| Formula | Case | Theory | Remark | N IAO charge (ground state) [e] |
|---|---|---|---|---|
| SiO2 with an underlying Si3N4 layer | N atom (bonded to 3 Si at 1.67 to 1.75 Å; bonded to the added Si; 6.4 Å into the amorphous Si3N4 from the other interface) at interstitial Si (charge +2; 6.8 Å into the amorphous Si3N4 from the interface) in a stack | HSE06 | one small model of the interface; includes a wider rearrangement of the stack; a bond of the stack has broken | -1.12 |